DFT results

Crystal  Space group  Case  Method  Formation energy [eV/atom]
CaLu2HfO6 (calcium lutetium hafnium oxide)  No. 7  NSP calculation  DFT-r2SCAN  -3.7
K3CuO2I  No. 11  -  DFT-r2SCAN  -1.2
LaOsP (lanthanum osmium phosphide)  No. 198  -  DFT-PBE  -0.8
La-Pt-Cu compound LaPt3Cu2  No. 191  -  DFT-r2SCAN  -0.7